{"compound": "KAgIn₂S₄", "space_group": "No. 121", "method": "r2SCAN+rVV10", "atomic volume [Å³ per atom]": 27.0}
{"compound": "SbAsS3", "space_group": "Pnma", "method": "r2SCAN+rVV10", "E_form [eV per atom]": -0.21}
{"compound": "CdAl₁₆Sn₇O₃₂", "space_group": "No. 6", "method": "r2SCANh", "net spin moment [μB per atom]": 0.00}
{"compound": "Hf2AlN MAX phase", "space_group": "P63/mmc", "system": "(10-12) surface", "method": "r²SCAN", "E_surf [J/m²]": 1.99}
{"compound": "Sr₂HfTiO₆ (201)", "space_group": "No. 14", "method": "r²SCAN", "E_surf [J/m²]": 1.40}
{"compound": "LaPd₂Pb", "space_group": "No. 51", "method": "r²SCAN", "density [g/cc]": 10.02, "formation energy with respect to competing phases [meV/atom]": 6, "E_coh [eV per atom]": 4.50, "DOS at EF [per eV per atom]": 0.51}
{"compound": "In₇As₅Te₃", "space_group": "No. 160", "method": "HSE06", "theoretical direct band gap [eV]": 0.82, "theoretical Eg^SOC [eV]": 0.63}
{"compound": "Ni₉SiTe₂", "space_group": "No. 99", "method": "r²SCAN", "theoretical E_gap [eV]": 0.00}